{"compound": "In2Ag2MgSr", "space_group": "P-3m1, no. 164", "system": "[1-100], [0001] shear strain component = +3%", "method": "PET-MAD-S 1.6 (machine-learned potential)", "lowest ω_opt(Γ) (< 0 if imaginary) [1/cm]": 44.48}